Calculated properties

Compound & Symmetry & Case & Theory & Remark & Result \\
\hline
fluorite-type In$_{2}$Pt & - & Co substitutional on In (Co$_{In}$), 1/16 substitution & DFT-r2SCAN & - & maximum spin magnetic moment on a single atom 2.215 μB \\
cubic BaO$_{3}$Zr & - & Nb substitutional on Zr (Nb$_{Zr}$), 1/8 substitution & DFT-PBEsol & doubtful & net μ$_{spin}$ per cell 0.331 μB; maximum spin magnetic moment on a single atom 0.156 μB \\
Au2ZnGa2 & P-3m1 & - & DFT-r2SCAN & - & heat of formation -0.17 eV per atom \\
CsNa5Bi2 & P3m1 & (11-20) surface, 8.2 Å film & DFT-PBEsol & - & avg. NN distance r$_{NN}$ 3.214 Å; height difference between the highest and lowest nuclei in the film 7.355 Å; shortest nearest-neighbor distance 3.055 Å \\
F$_{6}$IrLi & R$\bar{3}$ & Mg substitutional on Li (Mg$_{Li}$), 1/4 substitution & DFT-r2SCAN & - & net μ$_{spin}$ per cell 7 μB; maximum spin magnetic moment on a single atom 1.038 μB \\
Br$_{6}$Cs$_{2}$KMo & Fm$\bar{3}$m & - & DFT-r2SCAN & - & hole effective mass (harmonic mean over directions) 2.811 m₀; maximum spin magnetic moment on a single atom 2.516 μB \\
PbSbO2I & Cmcm & - & HISS & - & electron effective mass m* 0.33 m₀ \\
Pt$_{2}$W (001) & Cmcm & 9.0 Å thick & WC & doubtful: it includes the strain energy of another functional's geometry & surface energy γ 2.48 J/m² \\
O$_{6}$SrW$_{2}$ & C2/m & - & GW (G₀W₀@r2SCAN) & - & calculated largest energy gap near the Fermi level 2.935 eV; calculated energy separation between the highest filled and lowest empty states 2.935 eV \\
Ni4Cu3 & I4/mmm & (100) surface, 3.7 Å film & HSE12s & - & DOS within ~0.2 eV of E$_{F}$ 0.247 states/eV per atom; spin polarization near the Fermi level -7.86 %; maximum spin magnetic moment on a single atom 1.049 μB \\
Sb2SeTe2 & P2/m & sheet, 3 layers & SG4 & - & CBM depth below vacuum 4.50 eV \\
LaO$_{2}$ (010) & C2/m & 4.1 Å thick & DFT-r2SCAN & - & E$_{vac}$ − E$_{VBM}$ 4.29 eV \\
chalcopyrite AgGaSe$_{2}$ & - & Zr substitutional on Ag (Zr$_{Ag}$), 1/8 substitution & DFT (LDA) & doubtful: the moment doesn't fit the electron count, so bands are partly filled on this k-mesh & net μ$_{spin}$ per cell 1.76 μB; maximum spin magnetic moment on a single atom 1.030 μB \\
NiPdSn$_{2}$ & P$\bar{3}$m1 & - & DFT-PBEsol & - & Debye characteristic temperature from elastic data 277.0 K \\
Zr2CoGa & P21/m & (010) surface, 3.7 Å film & DFT-r2SCAN & - & DOS within ~0.2 eV of E$_{F}$ 0.842 states/eV per atom \\
Hg$_{3}$SeTe$_{2}$ & Imm2 & Au substitutional on Hg (Au$_{Hg}$) (next to 2 Se and 2 Te), 1/15 substitution & MS-PBEl & doubtful: it includes the strain energy of another functional's geometry & ΔE$_{sub}$ 0.74 eV \\